compound, symmetry, case, functional, remark, result
La₂SrC₆, "P2₁, No. 4", -, phonons at Γ and the response to a field (r2SCAN), -, total (electronic + ionic) dielectric constant passed to AMSET 27.6; effective phonon energy for polar optical scattering 39 meV
Au₉RhHo₅, "I4mm, No. 107", -, r²SCAN, -, atomic volume 20.1 Å³ per atom
MoTcN, P4/nmm, -, GGA-PBEsol, -, atomic volume 11.4 Å³ per atom
InCdKTe₃, "Cc, No. 9", temperature: 300, "Boltzmann equation in PET-MAD, on a structure that the potential relaxed and DFT didn't", -, "off-diagonal share of the lattice thermal conductivity at 300 K in an MLIP-based BTE calculation 40.03 %; τ_4ph⁻¹/τ_tot⁻¹ for heat-carrying phonons at T = 300 K (machine-learned potential, Boltzmann equation) 14.9 %; κ-weighted median phonon MFP (MLIP, BTE, 300 K) 14.7 nm; aa component of the lattice thermal conductivity tensor at 300 K (phonon Boltzmann equation, ML interatomic potential) 0.40 W/(m·K); MLIP-based phonon thermal conductivity in the b direction at 300 K from Boltzmann transport theory 0.42 W/(m·K); c-axis lattice thermal conductivity at 300 K from the Boltzmann transport equation with a machine-learned potential 0.19 W/(m·K)"
Ga₃GeCN₃, "Pmn2₁, No. 31", -, r²SCAN, -, modulus of elasticity in shear 122 GPa; Young modulus 301 GPa
Cu4Ti11S24, R-3, -, r²SCAN, -, atomic volume 18.3 Å³ per atom
CaP₄, "P4₁2₁2, No. 92", -, r2SCAN+rVV10, -, total magnetic moment per atom 0.00 Bohr magnetons per atom
Al₂PtLi, "Fm3̄m, No. 225", -, r²SCAN, -, calculated energy band gap 0.00 eV
Bi4CuSnIr7Te3Se8, R3, -, r²SCAN, -, total magnetic moment per atom 0.00 Bohr magnetons per atom
Ni₆Mg₄Ge₂AsO₁₆, "C2/m, No. 12", -, r²SCAN, -, Young modulus 226 GPa
Ag3Sn5P6, I-43m, -, r²SCAN, -, atomic volume 23.3 Å³ per atom
In₂AgNaSe₄, "P2/c, No. 13", -, r2SCAN+rVV10, -, "lattice thermal conductivity along the a axis at 300 K from the Boltzmann transport equation with r2SCAN 0.72 W/(m·K); κ_lat,b (300 K, BTE, r2SCAN) 0.96 W/(m·K); lattice thermal conductivity κ_L in the c direction at 300 K from the phonon BTE with the r2SCAN functional 0.99 W/(m·K); thermal-conductivity-weighted median phonon mean free path at 300 K from r2SCAN BTE calculations 2.5 nm; isotopically pure average lattice thermal conductivity at 300 K (r2SCAN, BTE) 0.88 W/(m·K); four-phonon scattering rate of heat-carrying phonons normalized to their total rate at 300 K (Boltzmann equation, r2SCAN functional) 15.6 %"
Sn₂Ca₆Sr₃GeS₁₂, "Pmm2, No. 25", -, r2SCAN+rVV10, -, formation enthalpy -1.94 eV/atom
Rh₂NiY₃, "Pnma, No. 62", -, r²SCAN, -, "minimum over directions of the phonon-limited resistivity ρ at 300 K (r2SCAN, with SOC correction if any) 38.54 uOhm cm"
GaNaGeSe₄, "I4̄, No. 82", (1 0 1) surface plane, r2SCAN+rVV10, perhaps lowered by a distortion, surface energy 0.59 J/m²
Zr₃N₂, "Immm, No. 71", -, r²SCAN, -, "width of the hyperbolic energy window 0.00 eV; CIELAB chroma 4; perceptual lightness L* 80; colour coordinate a* 0.00; b* color value (+ yellow, − blue) 4; minimum ħω_p over polarizations 3.39 eV"